Simulation summary

crystal & symmetry & system & theory & remark & result \\
\hline
ordered Hg$_{0.5}$Cd$_{0.25}$Zn$_{0.25}$S & Cm, No. 8 & - & r2SCAN meta-GGA & - & ρ 6.10 g cm⁻³; cohesive energy per atom 2.45 eV per atom \\
(NH$_4$)$_2$W$_3$(S$_2$)$_6$S & P31m, No. 157 & - & HSE06+D3 & - & enthalpy of formation -0.36 eV per atom \\
TaRuTe$_4$ & C2/m, No. 12 & NM calculation & r2SCAN meta-GGA & - & enthalpy of formation -0.41 eV per atom \\
FeAlGe$_2$O$_7$ & P$\bar{1}$, No. 2 & - & r2SCAN+U & - & enthalpy of formation -2.17 eV per atom \\
IrSiTe$_3$ & P$\bar{3}$1m, No. 162 & - & r2SCAN+rVV10 & - & enthalpy of formation -0.22 eV per atom \\
ordered Sc$_{1.5}$In$_{0.5}$N & P6$_3$/mmc, No. 194 & - & r2SCAN meta-GGA & - & mean atomic volume 15.1 Å^3/atom \\
Al$_3$AsP$_2$ & Cmc2$_1$, No. 36 & - & r2SCAN's bands and phonons, by Fröhlich's formula & - & Fröhlich coupling constant α of the more strongly coupled carrier (r2SCAN phonons) 0.4 \\
Pb26BeS27 & Imm2 & - & r2SCAN+rVV10 & - & net magnetization 0.00 μB/atom \\
CuAu-ordered Ga$_{0.5}$Al$_{0.5}$As & P$\bar{4}$m2, No. 115 & - & r2SCAN meta-GGA & - & calculated E$_{gap}$ 1.47 eV \\
GaGeSb & P$\bar{3}$m1, No. 164 & - & r2SCAN+rVV10 & - & net magnetization 0.00 μB/atom \\
Be2SeS & I-42d & - & r2SCAN meta-GGA & - & mean atomic volume 15.8 Å^3/atom \\
chalcopyrite BeSiAs$_2$ & - & - & HSE06 hybrid DFT & - & mean atomic volume 18.9 Å^3/atom \\
KB$_5$C & P4mm, No. 99 & - & r2SCAN+rVV10 & - & net magnetization 0.00 μB/atom \\
ZrPt6Sn & Fm-3m & (331) surface & r2SCAN meta-GGA & - & surface energy σ 1.86 J/m2 \\
Ni31FeO32 & Pm-3m & - & r2SCAN+U & - & ρ 6.75 g cm⁻³ \\
Ca$_3$LaFe$_8$As$_8$ & P222, No. 16 & (001) facet & r2SCAN meta-GGA & - & WF 1.69 eV \\
Ba3HgTe2Se2 & C2/m & - & r2SCAN+rVV10 & - & calculated E$_{gap}$ 1.88 eV \\
SrGe & P2$_1$2$_1$2$_1$, No. 19 & - & GGA-PBEsol & - & enthalpy of formation -0.60 eV per atom \\
CuIn$_2$Al$_2$F$_{15}$ & P2$_1$/c, No. 14 & - & HSE06 hybrid DFT & - & calculated E$_{gap}$ 3.67 eV \\
ScNiRh2B & P4/mmm & - & r2SCAN meta-GGA & - & incompressibility 203 GPa \\
ScW$_2$Mo & P4/nmm, No. 129 & - & GGA-PBEsol & - & rigidity modulus 83 GPa; Young's modulus 212 GPa \\
Ti$_9$Si$_2$C$_8$ & P$\bar{3}$m1, No. 164 & - & r2SCAN meta-GGA & - & net magnetization 0.00 μB/atom \\
Sc2Al2Si11C11O6 & P3m1 & - & r2SCAN+rVV10 & - & enthalpy of formation -1.27 eV per atom \\
Cu$_3$In & P6$_3$/mmc, No. 194 & - & r2SCAN meta-GGA & - & rigidity modulus 37 GPa; Young's modulus 102 GPa \\
pyrite CuTe$_2$ & - & - & r2SCAN+D4 & - & net magnetization 0.00 μB/atom \\
Ti$_6$N$_5$ & C2/m, No. 12 & - & GGA-PBEsol & - & incompressibility 250 GPa \\
MgMn$_3$Au$_2$Te$_{12}$ & P2/m, No. 10 & - & r2SCAN meta-GGA & the magnetic order is undecided & largest atom-resolved magnetic moment 4.28 μB; magnetization 0.29 T; abs(P(E$_F$)) 99 %; FM stabilisation energy against the most favourable competing order 1 meV per magnetic atom \\
PdPt4Au & C2/m & (001) surface & RPBE & - & DFT (RPBE) adsorption energy for C* 4.40 eV; RPBE E$_{ad}$(CH$_3$) 0.96 eV; difference in adsorption energy (C minus CH$_3$) calculated with the RPBE functional 3.44 eV \\
Ba$_2$Sr$_2$GeTe$_2$ & Fdd2, No. 43 & neutral Te-site vacancy, Te-rich chemical potentials & r2SCAN+rVV10 & - & E$_{form}$ 4.48 eV \\
Rb$_3$Bi$_7$O$_9$Se$_3$ & P6$_3$, No. 173 & - & r2SCAN meta-GGA & - & rigidity modulus 9 GPa; Young's modulus 25 GPa \\
LiPN2 & I-42d & - & TASK & - & calculated E$_{gap}$ 5.23 eV \\
Cu$_3$NbO$_4$ & I23, No. 197 & - & r2SCAN+U & - & calculated minimum vertical gap between the valence and conduction bands 1.68 eV \\